ReW<sub>3</sub>O<sub>12</sub> in P4/mmm, hydrogen incorporated on the oxygen sublattice (site 2 of 5), sublattice concentration 1/24 / GGA-PBEsol / average DOS within approximately ±0.4 eV of the Fermi level 0.152 states/eV per atom
SnO<sub>2</sub> in P3<sub>1</sub>21 / GGA-PBEsol / lattice constant a 5.227 Å / cell parameter along the c axis 6.258 Å / density 5.070 g/cm^3 / mean nearest-neighbor separation 1.957 Å / shortest interatomic contact 1.957 Å [observed: SnO2 (P42/mnm): density 6.95 g/cm³ (298 K)]
NbTa<sub>2</sub>C<sub>3</sub> in P-3m1, neutral tantalum vacancy defect, 24-atom host supercell, chemical potentials taken from the elemental phases / GGA-PBEsol / formation enthalpy 4.7 eV
(11-20) CoRu surface in R-3m, 7.7 Å thin film / GGA-PBEsol (remark: not the ground state) / work function φ 4.5 eV
CuSbPCl in P3m1, isolated sheet, layer number N = 1 / LDA (remark: doubtful) / electron affinity 5.5 eV
(0 0 1) α-HgNa surface, 5.3 Å thin film / PET-OMat-S (machine-learned potential) / surface energy 0.2 J/m²
GaIn<sub>2</sub>LuO<sub>6</sub> in R3, neutral indium on the gallium site, 40-atom host supercell, chemical potentials taken from the elemental phases / RPBE (remark: doubtful: it includes the strain energy of another functional's geometry) / formation enthalpy 1.0 eV
Sc<sub>2</sub>LaS<sub>3</sub> in Immm / SevenNet-l3i5 (machine-learned potential) / bulk elastic modulus 96 GPa